formula & space group & system & functional & result \\
\hline
polydymite (Ni$_3$S$_4$) & - & neutral S vacancy (VS), 28-atom simulation cell & SCAN & electronic density of states near the Fermi level (within about 0.4 eV) 0.515 states/eV per atom \\
GeSi2C2Sn & I-4m2 & neutral Si vacancy, 30-atom cell & PBEsol & electronic density of states near the Fermi level (within about 0.4 eV) 0.153 states/eV per atom \\
MgCl2 & Pmma & sheet, 2 layers & r²SCAN+D3(BJ) & reciprocal of the direction-averaged inverse hole effective mass 1.100 m0 \\
Bi$_3$Zr$_5$As & P6$_3$/mcm, no. 193 & neutral As vacancy (VAs), 36-atom simulation cell & LDA & electronic density of states near the Fermi level (within about 0.4 eV) 0.623 states/eV per atom \\
PdCoFe (100) surface & I4mm, no. 107 & slab thickness = 5.6 Å & PBE & mean distance to the closest neighbouring atom 2.445 Å; film thickness measured between the outermost atomic centers 4.136 Å; smallest interatomic separation 2.344 Å \\
Cd$_3$ZnCu$_4$Ag$_4$ & Pmm2, no. 25 & - & PBEsol & heat of formation 0.08 eV atom⁻¹ \\
HfNbN2 & P-6m2 & - & r2SCAN & electronic density of states near the Fermi level (within about 0.4 eV) 0.357 states/eV per atom \\
Mo$_3$W & P4/mmm, no. 123 & neutral H at an interstitial site (H$_{i}$), 32-atom supercell, W-rich conditions & PBEsol & energy of formation 0.55 eV \\